Simulation summary

Crystal; Space group; Functional; K_0 [GPa]
Mg3In6Te8; P-3m1; r2SCAN+rVV10; 35